Calculated properties

LiZnCl3 [Cmc21]; rVV10; V/N 21.8 Å³/atom
Na2Li2PbSb2, (10-11) film, about 8 Å thick (on the ordered crystal's own axes); TM; IP 3.73 eV
HfZr2B6 [P-31m, trigonal], neutral boron vacancy (V_{B}), calculated in a cell of 27 atoms; r²SCAN; mean density of states in a window of roughly ±0.4 eV centred on E_F 0.184 states/eV per atom
BaTlSb [P6_3mc, hexagonal]; PET-OMat-S (machine-learned potential); K_0 25 GPa
HfZr3NbN5(110) [I4mm, tetragonal], t_film = 6.8 Å; r²SCAN; work function φ 2.20 eV
Mo2Ru5(0001) [R-3m, rhombohedral], t_film = 15.5 Å; r²SCAN; nearest-neighbor distance averaged over all atoms 2.632 Å; film thickness measured between the outermost atomic centers 13.14 Å; minimum interatomic distance 2.610 Å
ZnAlPS, (11-20)-oriented slab, thickness t ≈ 13 Å (ordered-cell indices), Sb substitution at the outermost P sites; LDA; E_vac − E_CBM 4.12 eV
YAuSi(11-20) [P-6m2, hexagonal], t_film = 8.5 Å; LDA; mean density of states in a window of roughly ±0.2 eV centred on E_F 0.492 states/eV per atom
MnFe5Co6 [Immm, orthorhombic], neutral boron in an interstitial position (B_{i}), calculated in a cell of 24 atoms; PBEsol+DMFT; largest screened d-shell local moment in the paramagnetic phase 3.023 Bohr magnetons; largest unscreened (instantaneous) d-shell local moment 3.309 Bohr magnetons
Sc5Si2Te [Fmmm]; SCAN; mean density of states in a window of roughly ±0.4 eV centred on E_F 1.126 states/eV per atom
CaMoO4 [I41/amd]; r²SCAN; E_form -2.71 eV per atom [experimental value: CaMoO4 (I41/a): formation enthalpy = -1541.4 kJ/mol (single crystal, 298 K)]
Mg3Y3IrCuZn [P3, trigonal], neutral iridium antisite on the magnesium site (Ir_{Mg}), calculated in a cell of 27 atoms; PBEsol; mean density of states in a window of roughly ±0.4 eV centred on E_F 0.732 states/eV per atom
InNO2 [P3_121, trigonal]; rSCAN; V/N 15.3 Å³/atom
InPd2SbBi [C2/m, monoclinic]; HSE06; V/N 22.6 Å³/atom
MgCdHgTe3(010) [Cm, monoclinic], t_film = 9.2 Å; HSE06; IP 5.84 eV
ScCu3Ga2(10-10) [P6_3/mmc, hexagonal], t_film = 7.2 Å; r²SCAN; nearest-neighbor distance averaged over all atoms 2.492 Å; film thickness measured between the outermost atomic centers 5.939 Å; minimum interatomic distance 2.433 Å
VPd3Cu2, (101)-oriented slab, thickness ≈ 13 Å, indexed as {301} in the underlying tetragonal cell, Ag substituted for the outermost Cu; PBEsol; calculated band-gap energy 0.00 eV
BaCaAuO2Cl [P2/m, monoclinic]; SevenNet-0 (machine-learned potential); E_form -2.12 eV per atom
Ba2P(001) [Fd-3m, cubic], t_film = 13.1 Å; HSE06; work function φ 2.27 eV
Sr3GeO(100) [Pnma, orthorhombic], t_film = 7.1 Å; r²SCAN; surface energy per unit area 0.60 J m-2
Hf5Zn(110) [P4/mmm, tetragonal], t_film = 6.7 Å; PBEsol; surface energy per unit area 1.81 J m-2
BaCaSb [P4/nmm, tetragonal]; MACE-MPA-0 (machine-learned potential); V/N 37.1 Å³/atom
Ca2ScMoO6 [C2/m], N substituting for O (4-fold site), 16.7% N; r²SCAN; M_tot per cell 0.000 Bohr magnetons; highest spin moment of any atom 0.000 Bohr magnetons
BaSrYTaO6 [I-4, tetragonal]; MACE-MPA-0 (machine-learned potential); E_form -3.31 eV per atom